{"compound": "C2Nb2SiTa2", "space_group": "R3m, rhombohedral", "system": "+2.4% (0001) biaxial strain", "method": "vdW-DF3-opt1", "density of electronic states g(E) within roughly 0.2 eV on either side of the Fermi level [states/eV per atom]": 0.521}
{"compound": "HfSe2Te2W", "space_group": "P3m1, trigonal", "system": "at 1.5 gigapascals", "method": "r²SCAN+rVV10", "density of electronic states g(E) within roughly 0.2 eV on either side of the Fermi level [states/eV per atom]": 0.265}
{"compound": "Sc3Sb2Se", "space_group": "Immm", "method": "HSE06", "density of electronic states g(E) within roughly 0.2 eV on either side of the Fermi level [states/eV per atom]": 0.283, "arithmetic mean of the Voigt and Reuss shear moduli [GPa]": 46.88, "isotropic Young's modulus in the Voigt–Reuss–Hill (VRH) scheme [GPa]": 116.8, "ν_VRH": 0.246, "longitudinal acoustic velocity (polycrystalline average) [km/s]": 5.083, "polycrystalline transverse sound velocity [km/s]": 2.952}
{"compound": "AlIr2Ti", "space_group": "Fm-3m, cubic", "method": "LDA", "density of electronic states g(E) within roughly 0.2 eV on either side of the Fermi level [states/eV per atom]": 1.221, "average vF [10⁵ m/s]": 2.155}
{"compound": "Al4Ca5Sn", "space_group": "P4/mmm, tetragonal", "method": "r²SCAN-L", "density of electronic states g(E) within roughly 0.2 eV on either side of the Fermi level [states/eV per atom]": 0.436}
{"compound": "As3GaP2Sb4", "space_group": "R3m, rhombohedral", "method": "PBEsol", "density of electronic states g(E) within roughly 0.2 eV on either side of the Fermi level [states/eV per atom]": 0.212}
{"compound": "Co5AlCu", "space_group": "I4mm", "system": "-0.8% biaxial strain in the (001) plane", "method": "EV93", "density of electronic states g(E) within roughly 0.2 eV on either side of the Fermi level [states/eV per atom]": 1.030, "near-EF spin polarization [%]": -66.03, "largest single-site spin moment (m_max) [Bohr magnetons]": 1.724}
{"compound": "Ca4CdNi4", "space_group": "C2/m, monoclinic", "system": "at the lattice parameters of Ca4Ni4Ga", "method": "r2SCAN", "density of electronic states g(E) within roughly 0.2 eV on either side of the Fermi level [states/eV per atom]": 0.476}
{"compound": "C2CrN2Nb3", "space_group": "P3m1, trigonal", "method": "MS-B86bl", "density of electronic states g(E) within roughly 0.2 eV on either side of the Fermi level [states/eV per atom]": 0.415, "near-EF spin polarization [%]": 12.68, "largest single-site spin moment (m_max) [Bohr magnetons]": 2.296}
{"compound": "CoMnSe2", "space_group": "P-4m2, tetragonal", "method": "r²SCAN-L", "remark": "doubtful", "density of electronic states g(E) within roughly 0.2 eV on either side of the Fermi level [states/eV per atom]": 0.661, "average vF [10⁵ m/s]": 2.011, "near-EF spin polarization [%]": 72.37, "largest single-site spin moment (m_max) [Bohr magnetons]": 3.393}
{"compound": "UMo4C4", "space_group": "I4/m", "method": "PBEsol", "density of electronic states g(E) within roughly 0.2 eV on either side of the Fermi level [states/eV per atom]": 0.787, "arithmetic mean of the Voigt and Reuss shear moduli [GPa]": 129.6, "isotropic Young's modulus in the Voigt–Reuss–Hill (VRH) scheme [GPa]": 331.0, "elastic stiffness coefficient c11 [GPa]": 449.2, "elastic stiffness coefficient c12 [GPa]": 177.9, "elastic stiffness coefficient c13 [GPa]": 141.6}
{"compound": "TiTaRe3", "space_group": "Fmm2", "system": "at 10 GPa", "method": "r²SCAN+rVV10", "density of electronic states g(E) within roughly 0.2 eV on either side of the Fermi level [states/eV per atom]": 0.544}
{"compound": "D022 niobium trialuminide", "system": "sheared by +1.5% between the [100] and [001] axes", "method": "WC", "density of electronic states g(E) within roughly 0.2 eV on either side of the Fermi level [states/eV per atom]": 0.164, "average vF [10⁵ m/s]": 2.889}
{"compound": "AgCu3Ru2", "space_group": "Amm2, orthorhombic", "system": "+3% [001] uniaxial strain, lateral dimensions fixed", "method": "HISS", "density of electronic states g(E) within roughly 0.2 eV on either side of the Fermi level [states/eV per atom]": 0.490, "strain energy Es [meV/atom]": 7.887, "uniaxial normal stress (compression negative) [GPa]": 5.904}
{"compound": "BGaMn", "space_group": "Cmmm, orthorhombic", "method": "PBEsol+SOC", "density of electronic states g(E) within roughly 0.2 eV on either side of the Fermi level [states/eV per atom]": 0.480}
{"compound": "NbPt2Ta3W2", "space_group": "Pmm2, orthorhombic", "method": "optB88-vdW", "density of electronic states g(E) within roughly 0.2 eV on either side of the Fermi level [states/eV per atom]": 0.793}